Calculated properties

compound	space group	functional	highest magnetic moment on any atom [μ_B]	magnetization [T]	ferromagnetic stabilization energy relative to the lowest competing magnetic order [meV per magnetic atom]
LiBaFeSe3	C2/m	DFT-HSE06	3.66	0.00	-342